Simulation summary

We ran RPBE//r2SCAN+rVV10 on diethyl sulfide adsorbed on pristine Ru(0001) (in-plane cell area 1.01 nm²) (remark: not checked against measurements) and found that its E_ads of the molecule (negative = bound) is -0.81 eV.

When bis(ethylcyclopentadienyl)ruthenium adsorbed on a full inhibitor layer of hexamethyldisilazane (bound by SiMe3(NHSiMe3) → Si2C6H18N* + ½ H2; 1.7 per nm²), less one molecule per cell, on bare TiN(100) (1.78 nm² cell) is calculated with optB88-vdW//r2SCAN+rVV10 (remark: not checked against measurements), the E_ads of the molecule (negative = bound) is -1.51 eV.

When butyltrihydroxysilane adsorbed on methyl-terminated amorphous SiO2 with residual OH (2.8 Si-CH3 and 1.4 OH per nm²), a model of SiOCH (in-plane cell area 1.45 nm²) is calculated with rev-vdW-DF2//r2SCAN+rVV10 (remark: not checked against measurements; one patch of a glass that a learned potential made; the slab may have a lower form), the E_ads of the molecule (negative = bound) is -1.06 eV.

When Hf(NO3)4 adsorbed on a full inhibitor layer of aniline (bound by aniline → C6H6N* + ½ H2; 5.4 per nm²) on pristine Cu(111) (in-plane cell area 1.48 nm²) is calculated with rev-vdW-DF2//r2SCAN+rVV10 (remark: not checked against measurements), the E_ads of the molecule (negative = bound) is -0.46 eV.

We ran optB88-vdW//r2SCAN+rVV10 on H2 adsorbed on a full inhibitor layer of 1,2,4-triazole (bound by triazole + OH* → C2H2N3* + H2O; 2.7 per nm²) on amorphous Al2O3 film surface with an areal OH density of 7.2/nm² (in-plane cell area 1.11 nm²) (remark: r2SCAN+rVV10 missed its lab check on layers' densities and losses; one patch of a glass that a learned potential made; the slab has a lower form) and found that its E_ads of the molecule (negative = bound) is -0.07 eV.

We ran r2SCAN+rVV10 on (cyclopentadienyl)tris(dimethylamido)hafnium adsorbed on amorphous Si3N4 with 4.3 NH2 and 4.3 NH per 100 Å² of surface (in-plane cell area 1.16 nm²) (remark: not checked against measurements; a lower, reacted state exists; one patch of a glass that a learned potential made; the slab has a lower form) and found that its E_ads of the molecule (negative = bound) is -1.09 eV.

When tetrakis(dimethylamido)hafnium adsorbed on a full inhibitor layer of butylphosphonic acid (bound by BuPO3H2 + OH* → PC4H10O3* + H2O; 3.3 per nm²), less one molecule per cell, on amorphous HfO2 film surface with an areal OH density of 6.7/nm² (in-plane cell area 1.19 nm²) is calculated with r2SCAN+rVV10 (remark: not checked against measurements; one patch of a glass that a learned potential made), the E_ads of the molecule (negative = bound) is -1.02 eV.

When MoO2Cl2 adsorbed on a full inhibitor layer of ethanethiol (bound by EtSH → C2H5S* + ½ H2; 5.9 per nm²), less one molecule per cell, on bare Mo(110) (1.54 nm² cell) is calculated with optB88-vdW//r2SCAN+rVV10 (remark: not checked against measurements; it binds more strongly between the inhibitors; the adsorbed precursor is ionized, so this holds only at about one per cell), the E_ads of the molecule (negative = bound) is -1.03 eV.

We ran optB88-vdW//r2SCAN+rVV10 on MoCl5 adsorbed on a full inhibitor layer of ethanol (bound by EtOH + OH* → C2H5O* + H2O; 3.4 per nm²), less one molecule per cell, on amorphous MoO3 slab with a surface OH density of 4.1 per nm², modeling the native oxide on molybdenum (in-plane cell area 1.46 nm²) (remark: not checked against measurements; one patch of a glass that a learned potential made) and found that its E_ads of the molecule (negative = bound) is -1.57 eV.

When NH3 adsorbed on a full inhibitor layer of aniline (bound by aniline → C6H6N* + ½ H2; 2.0 per nm²) on bare W(110) (1.48 nm² cell) is calculated with optB88-vdW//r2SCAN+rVV10 (remark: r2SCAN+rVV10 missed its lab check on layers' densities and losses; the reference surface relaxed to a lower form), the E_ads of the molecule (negative = bound) is -0.70 eV.

We ran optB88-vdW//r2SCAN+rVV10 on tricarbonyl(trimethylenemethane)ruthenium adsorbed on a full inhibitor layer of bis(dimethylamino)dimethylsilane (bound by SiMe2(NMe2)2 + H* → SiC4H12N* + C2H7N; 3.1 per nm²) on amorphous Ta2O5 with 4.7 OH per nm² (1.27 nm² cell) (remark: not checked against measurements; one patch of a glass that a learned potential made; the slab has a lower form) and found that its E_ads of the molecule (negative = bound) is -0.58 eV.

When butanethiol adsorbed on disordered RuO2 layer on Ru(0001), with 3.8 OH per nm² (a model of ruthenium's native oxide) (1.57 nm² cell) is calculated with optB88-vdW//r2SCAN+rVV10 (remark: not checked against measurements; its electronic state is in doubt; one patch of a glass that a learned potential made), the E_ads of the molecule (negative = bound) is -1.65 eV.

We ran r2SCAN+rVV10 on H2 adsorbed on a full inhibitor layer of acetic acid (bound by AcOH + OH* → C2H3O2* + H2O; 5.7 per nm²) on model of the native oxide film on cobalt, wurtzite CoO(0001) with bridging OH at a surface density of 5.7 nm⁻² (in-plane cell area 1.40 nm²) (remark: this method missed its lab check on layers' densities and losses) and found that its E_ads of the molecule (negative = bound) is -0.08 eV.

We ran r2SCAN+rVV10 on bis(2,4-dimethylpentadienyl)ruthenium adsorbed on bare C54-TiSi2(001) (1.57 nm² cell) (remark: not checked against measurements; crowded by its periodic images; includes a rearrangement of the surface; the adsorbed molecule has a nearly broken bond; the slab has a lower form) and found that its E_ads of the molecule (negative = bound) is -3.71 eV.